DFT results

- intermetallic YPtGa<sub>3</sub> (I-4m2), neutral platinum vacancy, 25 atoms/cell: DFT-LDA density of states within about 0.4 eV of the Fermi level 0.392 states/eV per atom
- MgCdZnO3 (Cm), (010) surface, 10.0 Å film: MACE-MPA-0 (machine-learned potential) surface energy 0.92 J/m2
- ordered BiSbSe<sub>0.5</sub>Te<sub>2.5</sub> (C2/m), two-dimensional crystal, 1 monolayer: PBE+D3(BJ) electron affinity 4.38 eV
- TaW<sub>3</sub>S<sub>8</sub> (tantalum tungsten sulfide) (Pmm2), neutral sulfur vacancy (site 4 of 4), 24 atoms/cell: DFT (PBEsol) density of states within about 0.4 eV of the Fermi level 0.166 states/eV per atom